Computed values

crystal & symmetry & method & net magnetization [μ_B/atom] \\
\hline
gold ruthenium bromide (Au2RuBr6) & C2/c & r²SCAN+rVV10 & 0.00 \\